With r2SCAN, we obtain for an In atom (bonded to 5 O; 3.54 Å from the defect) at interstitial H (charge -1; as H on metal; nearest metals Ga at 1.5 Å, In at 3.0 Å, Ga at 3.2 Å, Ga at 3.4 Å and Ga at 3.5 Å) in underdense amorphous InGaZnO4 of density 4.75 g/cm³ (remark: not checked against measurements; a learned potential made the glass; usually not the lowest form at this charge; without the cell's charged background, about 0.2 eV higher per unit of positive charge; with the core hole its sign may differ) an initial-state In 1s core-level shift (CLS) from the mean In binding energy in the defect-free film of -0.57 eV and a ΔEB(In 1s, initial state) with respect to the same site in the defect-free cell of -0.01 eV.